formula, symmetry, case, method, remark, result
Li-Ta co-doped wurtzite AlN with 8.33% Li and 8.33% Ta on the cation sites, -, "σ = 0, single SQS configuration, Al40Li4Ta4N48", DFT (LDA), the same calculation in r2SCAN+rVV10 missed its lab check, "basal-plane high-frequency permittivity ε∞,11, 3 ∥ c 5.12; ε∞,∥ 5.66"
hexagonal GaN, -, "cobalt-on-gallium substitution (Co_Ga), charge 0, spin 2, about Cs symmetry, nucleus: Ga with 4 N at 1.94 to 1.96 Å, 3.16 Å from the atom with the most spin", DFT-HSE06, the isotropic part lacks core polarization, gallium-69 contact hyperfine constant 5.66 MHz; dipolar hyperfine coupling T(⁶⁹Ga) (A∥ = A_iso + 2T) 1.40 MHz
amorphous 3:1:1 indium-gallium-zinc oxide, -, "O atom (bonded to 3 In at 2.09 to 2.14 Å), defect-free, melt-quenched sample 4", r2SCAN with semicore states, such values missed their lab check; a learned potential made the glass, ¹⁷O C_Q 5.66 MHz
gaseous GeMe3(CF3), -, name: trimethyl(trifluoromethyl)germane, ωB97M-V without VV10//ωB97X-D3(BJ), not checked against measurements, static isotropic electronic polarizability α_iso 12.4 Å³
CoSi2, Fm-3m, "free-standing 1.23 nm thick (111) film, 12 atomic layers, both faces Si-terminated and cut 0.77 Å above the next Co layer, with 8.2 F atoms/nm² adsorbed in an ordered layer on the top face, 300 K, current along [1-21]", PBEsol on rescaled r2SCAN geometries, not checked against measurements, "ballistic-limit G/W 11.0 G₀/nm; conductance per unit cross-section in the ballistic limit 0.694 ×10¹⁵ S/m²; ballistic conductance per unit area normalised by its bulk value 0.848; relative conductivity σ/σ_bulk (constant-τ approximation, same τ for both) 0.690; ballistic conductance relative to the clean film along the same crystal direction 0.812"
GaAs, #216, [111] tensile deformation with full transverse and shear relaxation, DFT-r2SCAN, -, tensile Cauchy stress σ at a strain of 1% 1.40 GPa; tensile Cauchy stress σ at a strain of 2.5% 3.40 GPa; tensile Cauchy stress σ at a strain of 5% 6.49 GPa; tensile Cauchy stress σ at a strain of 7.5% 9.10 GPa; tensile Cauchy stress σ at a strain of 10% 11.2 GPa; tensile Cauchy stress σ at a strain of 12.5% 12.6 GPa
neutral Mo atom interacting with a neutral Ba atom in vacuum, -, lowest electronic state identified, scalar-relativistic r2SCAN, -, HOMO eigenvalue at an interatomic distance of 0.8 Å -4.42 eV; HOMO eigenvalue at an interatomic distance of 0.9 Å -4.06 eV; HOMO eigenvalue at an interatomic distance of 1 Å -4.25 eV; HOMO eigenvalue at an interatomic distance of 1.1 Å -5.02 eV; HOMO eigenvalue at an interatomic distance of 1.2 Å -4.56 eV; HOMO eigenvalue at an interatomic distance of 1.3 Å -4.37 eV
O vacancy holding one H in amorphous In-Ga oxide (In:Ga = 3:1), -, "H sitting 1.72 Å from the In it is bonded to, first O neighbour of H at 2.52 Å, defect in the -1 charge state", DFT-r2SCAN, a learned potential made the glass; this method's wavenumbers just missed their lab check, ω_max of H (harmonic) 1760 1/cm; Bader charge on H -0.39 e
dissociation of adsorbed CH3C(O)CHC(CH2)O into adsorbed CH2C(O)CHC(CH2)O and H on Ru(10-15), -, -, optB88-vdW//rev-vdW-DF2, not checked against measurements, energy of reaction with all species adsorbed separately -0.61 eV
GaSb-I, -, "germanium-on-antimony substitution (Ge_Sb), charge state -1, free-carrier scattering neglected, defect concentration 1 × 10²⁰ cm⁻³", HSE06 (partly with r2SCAN force constants) + T-matrix and Boltzmann transport, the same calculation in r2SCAN missed its lab check on dopants that give free carriers; the defect's scattering is probably a little low, mean defect-induced phonon scattering rate at 0.5 THz 0.0088 ns⁻¹; mean defect-induced phonon scattering rate at 1 THz 0.18 ns⁻¹; mean defect-induced phonon scattering rate at 1.5 THz 2.8 ns⁻¹; mean defect-induced phonon scattering rate at 2 THz 14 ns⁻¹; mean defect-induced phonon scattering rate at 3 THz 5.6 ns⁻¹
hydrogenated amorphous silicon carbon nitride (SiCN:H) with 39 at.% H (model composition Si36N22C28H54), -, "one CO2 molecule, lowest-energy interstitial site of one cell, centre 1.87 Å from the nearest pristine host atom, shortest contact with the host O···H 2.57 Å, static configuration", r2SCAN+rVV10, "the glass is a bond-switching model; for the intact gas, which may also react with the glass", 7th highest harmonic eigenfrequency of the guest with the glass immobilised 80 1/cm; 8th highest harmonic eigenfrequency of the guest with the glass immobilised 50 1/cm; 9th highest harmonic eigenfrequency of the guest with the glass immobilised 40 1/cm
amorphous 2:3:1 indium-gallium-zinc oxide, -, "O vacancy (charge +1; the missing O was bonded to 2 In, 1 Ga and 1 Zn; nearest metals In at 1.9 Å, Zn at 2.2 Å, In at 2.4 Å, Ga at 2.6 Å and Ga at 3.7 Å)", LAK on r2SCAN geometries, not checked against measurements; a learned potential made the glass; it may ionize in a larger cell; this form is never the stable one in HSE06, "standard deviation of the complete electron paramagnetic resonance line shape from hyperfine coupling to indium, gallium and hydrogen nuclei 622.9 mT; overall ESR hyperfine broadening from In, Ga and H nuclei (standard deviation σ, single dominant nucleus excluded) 13.7 mT; PR_spin (fraction of cell, ≈170 atoms) 0.031"